First-principles data

DFT-PBEsol run on hexagonal Zr3Nb2Ga3 (#193) finished: mass per unit volume = 7.56 g cm⁻³, DOS at the Fermi level = 0.58 per eV per atom
r²SCAN+rVV10 run on rhombohedral Li3BiTe3 (#148) finished: mass per unit volume = 5.07 g cm⁻³, formation energy with respect to competing phases = 69 meV atom⁻¹, atomisation energy per atom = 2.92 eV atom⁻¹
DFT (r2SCAN) run on trigonal Ca3O2Te (#164) finished: mass per unit volume = 4.10 g cm⁻³, formation energy with respect to competing phases = 332 meV atom⁻¹, atomisation energy per atom = 4.82 eV atom⁻¹
DFT-PBE run on Li5Bi6 (Immm) finished: mass per unit volume = 7.73 g cm⁻³, formation energy with respect to competing phases = 19 meV atom⁻¹, atomisation energy per atom = 2.44 eV atom⁻¹, DOS at the Fermi level = 0.38 per eV per atom
DFT (r2SCAN) run on RhZn2 (I4/mmm) finished: mass per unit volume = 9.61 g cm⁻³, formation energy with respect to competing phases = 55 meV atom⁻¹, atomisation energy per atom = 3.17 eV atom⁻¹, DOS at the Fermi level = 0.24 per eV per atom
DFT (r2SCAN) run on FeB-type LaSi finished: mass per unit volume = 5.35 g cm⁻³, atomisation energy per atom = 5.10 eV atom⁻¹; vs experiment: density 5.386 g/cm³ (orthorhombic, X-ray density)
DFT (r2SCAN) run on tetragonal Li2Hg3 (#127) finished: mass per unit volume = 10.36 g cm⁻³, formation energy with respect to competing phases = 29 meV atom⁻¹, atomisation energy per atom = 1.20 eV atom⁻¹, DOS at the Fermi level = 0.28 per eV per atom
DFT (r2SCAN) run on B2 YMg finished: mass per unit volume = 3.38 g cm⁻³, formation energy with respect to competing phases = -24 meV atom⁻¹, DOS at the Fermi level = 1.25 per eV per atom
DFT (r2SCAN) run on CaPd2Si2 (I4/mmm) finished: mass per unit volume = 5.91 g cm⁻³, atomisation energy per atom = 4.74 eV atom⁻¹, DOS at the Fermi level = 0.51 per eV per atom
r²SCAN+rVV10 run on rhombohedral MgWP2 (#166) finished: mass per unit volume = 6.96 g cm⁻³, formation energy with respect to competing phases = 53 meV atom⁻¹, atomisation energy per atom = 4.86 eV atom⁻¹
DFT (r2SCAN) run on YNiAl3 (Pnma) finished: mass per unit volume = 4.38 g cm⁻³, formation energy with respect to competing phases = -2 meV atom⁻¹, atomisation energy per atom = 4.54 eV atom⁻¹, DOS at the Fermi level = 0.37 per eV per atom
DFT (r2SCAN) run on rhombohedral CoSCl6 (#148) finished: mass per unit volume = 2.96 g cm⁻³, formation energy with respect to competing phases = 187 meV atom⁻¹, atomisation energy per atom = 2.31 eV atom⁻¹